First-principles data

Task: estimate the SG4 result for Ca1 Ga2 Mg1 [Fm-3m, no. 225] (remark: doubtful: it includes the strain energy of another functional's geometry).
Answer: formation energy per atom -0.3 eV per atom

Task: estimate the HISS result for Au_Mg^0 (next to 2 Au and 10 Mg) in Au1 Mg7 [Fm-3m, no. 225] (64-atom cell) (remark: doubtful).
Answer: D(E) averaged from about 0.4 eV below to about 0.4 eV above EF 0.420 states/eV per atom

Q: What does optPBE-vdW give for MnFe2Pt4Ni4 [Immm]?
A: The magnetic moment is 1.2 μB per atom.

Q: What does SevenNet-l3i5 (machine-learned potential) give for Ir_Nb^0 in Al1 Fe1 Ir1 Nb1 [F-43m, no. 216] (32-atom cell, from the pure elements)?
A: The ΔEf is 1.5 eV.

Task: estimate the DFT (PBEsol) result for the Cl5 Cs2 F1 Ir1(100) surface [I4mm, no. 107] (10.7 Å film).
Answer: surface energy 0.1 J m-2

Q: What does DFT (r2SCAN) give for Ga4 In1 Mg1 O8 [F-43m, no. 216]?
A: The formation energy per atom is -2.1 eV per atom.

Task: estimate the DFT (PBEsol) result for V_O^0 (3-fold site) in Mn1 O6 Pt3 [Cmmm, no. 65] (30-atom cell) (remark: not the ground state; doubtful: the moment doesn't fit the electron count, so bands are partly filled on this k-mesh).
Answer: D(E) averaged from about 0.4 eV below to about 0.4 eV above EF 0.243 states/eV per atom, degree of spin polarisation around EF 22.94 %, total magnetization of the cell 13.38 μB and highest spin magnetic moment among all atomic sites 4.189 μB

Task: estimate the DFT (r2SCAN) result for the Co1 Si1 Y1(100) surface [P4/nmm, no. 129] (9.8 Å film).
Answer: surface energy 1.7 J m-2

Task: estimate the HISS result for the S1 Se3 Zn4(11-20) surface [P3m1, no. 156] (5.9 Å film).
Answer: calculated band gap 3.8 eV

Task: estimate the PET-OMat-S (machine-learned potential) result for Al4 Sc1 Y3 [P4/mmm, no. 123].
Answer: lowest zone-center optical phonon frequency (negative if imaginary) 86.25 1/cm

Q: What does r2SCAN+SOC give for Au_Sc^0 (site 2 of 2) in Au1 Ga1 Sc1 [P-6m2, no. 187] (36-atom cell, from the pure elements) (remark: doubtful: it includes the strain energy of another functional's geometry)?
A: The ΔEf is 2.4 eV.

Task: estimate the hybrid DFT (HSE06) result for Se substituting for Te (next to 4 Zn) in MgCdZn2Te4 [P3m1] (1 in 16).
Answer: calculated largest spacing between adjacent energy levels near the Fermi level 1.803 eV and calculated electronic gap between occupied and empty levels 1.803 eV

Task: estimate the WC result for S2 Sc5 Se2 Si1 [C2/m, no. 12].
Answer: D(E) averaged from about 0.4 eV below to about 0.4 eV above EF 0.460 states/eV per atom

Task: estimate the DFT (r2SCAN) result for Al_Ge (12-fold site) in Ge5 Ta8 [R-3m, no. 166] (1 in 10).
Answer: D(E) averaged from about 0.4 eV below to about 0.4 eV above EF 0.542 states/eV per atom

Task: estimate the r2SCAN+D3(BJ) result for V_Te^0 in a sheet of Ge1 Te3 Ti1 (30-atom cell).
Answer: D(E) averaged from about 0.4 eV below to about 0.4 eV above EF 0.278 states/eV per atom, degree of spin polarisation around EF 74.36 %, total magnetization of the cell 5.995 μB and highest spin magnetic moment among all atomic sites 1.042 μB

Task: estimate the r2SCAN+rVV10 result for a neutral Se vacancy (site 4 of 4) in W2MoVSe8 [Pmm2] (24-atom cell) (remark: doubtful: the cells may be in different spin or electronic states, so their differences needn't come from the stated change).
Answer: D(E) averaged from about 0.4 eV below to about 0.4 eV above EF 0.220 states/eV per atom

Q: What does DFT (r2SCAN) give for Ir2 Nb1 Ti1 Y1 [I-4m2, no. 119]?
A: The average volume per atom is 20 Å3/atom.

Task: estimate the HISS result for Sb5 Sc1 Se6 Te3 [Cm, no. 8].
Answer: calculated band gap 1.1 eV

Task: estimate the DFT (r2SCAN) result for the (10-11) surface of IrRh2In4 [R-3m] (11.5 Å film).
Answer: mean NN distance 2.670 Å, height difference between the highest and lowest nuclei in the film 10.56 Å and minimum interatomic distance 2.611 Å

Q: What does r2SCAN+D3(BJ) give for a neutral Cu interstitial in Hf2Se3Te [Cm] (36-atom cell)?
A: The maximum host-atom displacement Δr_max is 0.158 Å.

Q: What does r2SCAN+rVV10 give for Cl6 Mg2 Mn1 [C2/m, no. 12]?
A: The a-axis length is 13.24 Å, the unit-cell edge length b is 3.636 Å, the unit-cell parameter c is 8.580 Å, the mass per unit volume is 2.624 g/cm3, the mean NN distance is 2.504 Å and the conventional-cell β is 104.3 degrees.

Task: estimate the HISS result for the (110) surface of WRu2Zn [P4/mmm] (4.3 Å film).
Answer: D(E) averaged from about 0.2 eV below to about 0.2 eV above EF 0.562 states/eV per atom

Q: What does HISS give for the Ca2 Mg1 S3(001) surface [Immm, no. 71] (11.6 Å film) (remark: doubtful: it includes the strain energy of another functional's geometry)?
A: The surface energy is 1.0 J m-2.

Q: What does HSE12 give for the Br4 I2 K2 Ti1(001) surface [C2/m, no. 12] (18.7 Å film)?
A: The calculated band gap is 2.8 eV.

Q: What does DFT (PBEsol) give for the Nb1 Ni1 O4(001) surface [C2/m, no. 12] (18.4 Å film) (remark: doubtful)?
A: The surface energy is 0.8 J m-2.

Q: What does PBEsol+D3 give for V_Cd^0 (site 1 of 3) in Cd3 Te4 Zn1 [Pm, no. 6] (32-atom cell) (remark: doubtful: the moment doesn't fit the electron count, so bands are partly filled on this k-mesh)?
A: The total magnetization of the cell is 0.794 μB and the highest spin magnetic moment among all atomic sites is 0.190 μB.

Q: What does DFT (r2SCAN) give for Al_Ge in a sheet of Ga1 Ge1 Sb1 Se1 (1 in 9) (remark: doubtful)?
A: The workfunction is 5.2 eV.

Q: What does MS1 give for a (11-20)-oriented slab of Ge2 Mg1 Sr1 Zn2 (about 9 Å thick (on the ordered crystal's own axes), with In for the outermost Zn) (remark: doubtful)?
A: The D(E) averaged from about 0.2 eV below to about 0.2 eV above EF is 0.408 states/eV per atom.

Task: estimate the rVV10 result for the Cu2 Rh1 Ti1(100) surface [I4/mmm, no. 139] (3.6 Å film).
Answer: D(E) averaged from about 0.2 eV below to about 0.2 eV above EF 0.880 states/eV per atom

Q: What does r2SCAN+SOC give for N_As (next to 4 In) in As2 Ga2 In3 Sb3 [C2, no. 5] (1 in 6) (remark: doubtful: it includes the strain energy of another functional's geometry)?
A: The ΔE_sub is 1.7 eV.

Q: What does DFT (PBEsol) give for the (11-20) surface of CdZn2Se3 [P3m1] (4.1 Å film)?
A: The surface energy is 0.3 J m-2.

Task: estimate the DFT-LDA result for MgAs2O6 [P-31m].
Answer: calculated lowest direct band-gap energy E_dir 3.326 eV